{"compound": "InGa2Bi2", "space_group": "P4/mbm", "method": "r²SCAN+rVV10", "total DOS at the Fermi energy calculated with SOC [per eV per atom]": 0.43}
{"compound": "SrGaGe", "space_group": "P3m1", "method": "r2SCAN", "elastic modulus c11 [GPa]": 123, "elastic modulus c12 [GPa]": 29.5, "elastic modulus c13 [GPa]": 23.7, "elastic modulus c33 [GPa]": 69.5, "elastic modulus c44 [GPa]": 38.1, "elastic modulus c14 [GPa]": -8.9}